First-principles data

hydroxylated monoclinic HfO2(-111), with 2.3 terminal OH and 2.3 bridging OH per nm², surface Hf atom (bonded to 6 O, and to F of the adsorbate; 1.6 Å below the adsorbate-free surface's top heavy atom; one of 2 alike) beside intact adsorbed TaF5, coverage 0.76 per nm²
functional: r2SCAN+rVV10
remark: partly dissociated, with a bond stretched by over 18%; a bond of the surface opens
Hf-O bond length (min): 2.00 Å
longest Hf-O bond distance: 2.35 Å
Hf–F(ads) bond length: 2.13 Å